{"compound": "AuBi2", "space_group": "Pa-3", "method": "PBEsol", "logarithmic mean energy of the phonons that couple [meV]": 4.6, "London penetration depth without defects [nm]": 53, "coherence length without defects [nm]": 351, "spread of the superconducting gap over the Fermi surface [%]": 37, "product of λ and the phonons' mean square energy [meV²]": 35}
{"compound": "Na2B3C3", "space_group": "P-62m", "method": "PBEsol", "logarithmic mean energy of the phonons that couple [meV]": 50.0, "London penetration depth without defects [nm]": 61, "coherence length without defects [nm]": 11, "spread of the superconducting gap over the Fermi surface [%]": 149, "product of λ and the phonons' mean square energy [meV²]": 4459}
{"compound": "RhInSn", "space_group": "F-43m", "method": "PBEsol", "logarithmic mean energy of the phonons that couple [meV]": 10.7, "London penetration depth without defects [nm]": 34, "coherence length without defects [nm]": 798, "spread of the superconducting gap over the Fermi surface [%]": 65, "product of λ and the phonons' mean square energy [meV²]": 90}
{"compound": "L21 Cu2ZnAl", "space_group": "Fm-3m", "method": "PBEsol", "logarithmic mean energy of the phonons that couple [meV]": 13.1, "product of λ and the phonons' mean square energy [meV²]": 101}
{"compound": "CaIn5Sn2", "space_group": "I4/mmm", "method": "PBEsol", "logarithmic mean energy of the phonons that couple [meV]": 6.6, "London penetration depth without defects [nm]": 41, "coherence length without defects [nm]": 129, "spread of the superconducting gap over the Fermi surface [%]": 24, "product of λ and the phonons' mean square energy [meV²]": 75}
{"compound": "LiPdSb", "space_group": "F-43m", "method": "PBEsol", "logarithmic mean energy of the phonons that couple [meV]": 10.1, "London penetration depth without defects [nm]": 34, "coherence length without defects [nm]": 887, "product of λ and the phonons' mean square energy [meV²]": 137}
{"compound": "Sc2Zr2MoTc7", "space_group": "R3m", "method": "PBEsol", "logarithmic mean energy of the phonons that couple [meV]": 15.5, "London penetration depth without defects [nm]": 66, "coherence length without defects [nm]": 16, "spread of the superconducting gap over the Fermi surface [%]": 35, "product of λ and the phonons' mean square energy [meV²]": 358}
{"compound": "RaPdHg", "space_group": "P6_3/mmc", "method": "PBEsol", "logarithmic mean energy of the phonons that couple [meV]": 5.5, "product of λ and the phonons' mean square energy [meV²]": 14}